DFT (r2SCAN) predicts that Ag2PO4 [Fddd] (remark: doubtful: it relaxed to a cell whose proportions differ from the given one's by over 8%) has a near-Fermi-level density of states (DOS, window half-width ≈ 0.4 eV) of 0.412 states/eV per atom.
DFT (r2SCAN) gives the (10-10) surface of Zr3N [R-3c] (8.1 Å film) a near-Fermi-level density of states (DOS, window half-width ≈ 0.2 eV) of 0.785 states/eV per atom.
HISS gives an orthorhombic Cu2SiS3(100) slab [Imm2] (10.9-Å-thick slab) an EA of 4.36 eV.
r2SCAN+rVV10 predicts that trigonal IrRhPd [P-3m1] has a near-Fermi-level density of states (DOS, window half-width ≈ 0.4 eV) of 1.187 states/eV per atom.
hybrid DFT (HSE06) gives the (100) surface of WCo3 [Pmmn] (4.0 Å film) a near-Fermi-level density of states (DOS, window half-width ≈ 0.2 eV) of 0.432 states/eV per atom, a spin polarization around the Fermi energy of 21.51 % and a largest local magnetic moment (spin contribution) of 1.750 Bohr magnetons.
hybrid DFT (HSE06) predicts that the (100) surface of ZnAl [P4/nmm] (9.8 Å film) has a calculated Eg of 0.00 eV.
HSE06+D3 gives a 2D sheet of rhombohedral CaI2 (calcium iodide) [R-3m] (1 ML) an ionisation energy of 7.43 eV.
hybrid DFT (HSE06) gives a (110) thin film of CrRuIrGa (around 10 angstroms thick, outermost chromium swapped out for molybdenum) a work function of 4.94 eV.
r2SCAN+SOC predicts that neutral Ta on the Mo site (Ta_Mo) in orthorhombic TaMoS2Se2 [Pmc21] (24-atom supercell, referenced to the pure elements) (remark: doubtful: it includes the strain energy of another functional's geometry) has a formation energy E_f of -0.57 eV.
N12-SX predicts that Cd4SSe2Te [R3m] has a calculated max. energy gap near EF of 0.863 eV and a calculated gap between the highest occupied and lowest unoccupied levels of 0.863 eV.
DFT (LDA) predicts that tetragonal Ag3Al5 [P4mm] has a near-Fermi-level density of states (DOS, window half-width ≈ 0.4 eV) of 0.314 states/eV per atom.
DFT (r2SCAN) gives TaNb2As [I-4] a cell parameter a of 10.35 angstrom, a unit cell dimension c of 5.165 angstrom, a ρ_calc of 10.60 g/cc, a mean nearest-neighbor separation of 2.615 angstrom and a shortest interatomic contact of 2.609 angstrom.
DFT (r2SCAN) predicts that a P substitutional on Si (P_Si) (site 3 of 5) in monoclinic Ge2Si9C [Cm] (1 out of 36) has a cell parameter a of 6.473 angstrom, a unit-cell edge length b of 11.24 angstrom, a unit cell dimension c of 6.464 angstrom, an average distance from the dopant site to its 4 nearest neighbors of 2.327 angstrom and a per-atom volume change ΔV/V0 of -0.608 %.
r2SCAN+SOC predicts that a tetragonal TiTaNbRu3(110) slab [P4mm] (8.6-Å-thick slab) (remark: doubtful) has a near-Fermi-level density of states (DOS, window half-width ≈ 0.2 eV) of 0.839 states/eV per atom.
hybrid DFT (HSE06) predicts that Ti substituting for Hf in HfCuSn [P63mc] (1 in 12) has a substitution energy E_sub of 0.29 eV.
B1WC predicts that orthorhombic Cd4OSe3 [Pmn21] has a calculated Eg of 1.09 eV.
PET-MAD-S 1.6 (machine-learned potential) gives triclinic RbGaF3 [P-1] an average volume per atom of 19.0 A^3/atom.
hybrid DFT (HSE06) gives an orthorhombic Cu2SnTe3(100) slab [Imm2] (4.3-Å-thick slab) (remark: doubtful: it includes the strain energy of another functional's geometry) a surface energy of 0.25 J/m2.
DFT (r2SCAN) predicts that tetragonal NaBaAgSnSe4 [I-4] has a hole effective mass (harmonic mean over directions) of 0.884 m_0.
r2SCAN+rVV10 predicts that a tetragonal Hf2Ru(110) slab [P4/mmm] (9.1-Å-thick slab) (remark: doubtful: it includes the strain energy of another functional's geometry) has a surface energy of 2.29 J/m2.
vdW-DF3-opt2 gives a beta-molybdenum monoboride(100) slab [Cmcm] (4.7-Å-thick slab) a calculated Eg of 0.00 eV. In the lab, bulk MoB (β, Cmcm) shows a band gap of 0 eV (metallic, no gap).
DFT (LDA) gives monoclinic IrPt2PdSi4 [Pm] (remark: doubtful: it includes the strain energy of another functional's geometry) a heat of formation of -0.70 eV/atom.
hybrid DFT (HSE06) predicts that a tetragonal PbCdZn2Se4(100) slab [I-4] (9.2-Å-thick slab) has a surface energy of 0.26 J/m2.
hybrid DFT (HSE06) predicts that a neutral V-on-Ta antisite (site 1 of 3) in Ta3V4Sn [P4/mmm] (32-atom cell, from the pure elements) (remark: doubtful: it includes the strain energy of another functional's geometry) has a formation energy E_f of 0.26 eV.